Simulation summary

At the PBEsol ΔSCF on r²SCAN+rVV10 geometries level, a C atom (bonded to H, 2 C and Ru, and to Hf of the surface) of intact adsorbed Ru(EtCp)2 on amorphous HfO<sub>2</sub> with a surface fluorine density of 6.7 nm⁻² (coverage 0.84 per nm²) (remark: its lab check passed, but had no case like this; one small patch, and a learned potential made the glass; the surface is metastable, as it has a lower form) shows a C 1s BE (vs. E<sub>vac</sub> of the adsorbate-free surface, one-point calibration to experiment) of 290.20 eV.